Formula; Case; Theory; Remark; Result
α-cristobalite SiO2(101) slab with single (Q3) silanols at a coverage of 4.9 nm⁻²; "O atom (in C3H11HfO6Ti; bonded to C and Ti; one of 2 alike) of the adsorbed product of the step Hf-O-H* + Ti(OMe)4 → Hf-O-Ti(OMe)3* + MeOH (earlier: HfCl4 binds at O-H and loses Cl as HCl, then H2O replaces the grafted group's Cl with OH, releasing HCl (three times)), coverage = 0.61/nm2"; PBEsol ΔSCF on r²SCAN+rVV10 geometries; "its lab check passed, but had no case like this; the product may have lower forms"; "O 1s BE (vs. E_vac of the adsorbate-free surface, one-point calibration to experiment) 537.61 eV; ΔBE(O 1s) vs. the substrate peak -0.33 eV"
amorphous WO3 with 4.1 OH per nm² (a model of tungsten's native oxide); "bis(ethylcyclopentadienyl)ruthenium adsorbed on a full inhibitor layer of acetic acid (bound by AcOH + OH* → C2H3O2* + H2O; 3.4 per nm²), less one molecule per cell,, 1.46 nm² cell"; r²SCAN+rVV10; "its electronic state is in doubt; one patch of a glass that a learned potential made"; "minimum H(molecule)–O(surface) distance 2.30 Å; height of the precursor's Ru relative to the undisturbed layer's topmost non-H atom 0.9 Å; Q_Bader(adsorbate) 0.22 e"